First-principles data

Crystal & Space group & Case & Theory & Remark & Surface energy [J/m²] \\
\hline
tetragonal RhTa2Zr2(101) slab & I4/mmm, no. 139 & 6.5 Å thick film & DFT (r2SCAN) & - & 2.27 \\
rhombohedral Co2CuSn4(10-11) slab & R-3m, no. 166 & 10.5 Å thick film & MACE-MPA-0 (machine-learned potential) & - & 0.88 \\
tetragonal Au2Ga2Y(100) slab & P4/nmm, no. 129 & 8.5 Å thick film & hybrid DFT (HSE06) & doubtful: it includes the strain energy of another functional's geometry & 1.05 \\
orthorhombic Al3As5B2(100) slab & Imm2, no. 44 & 7.4 Å thick film & GAM & - & 0.56 \\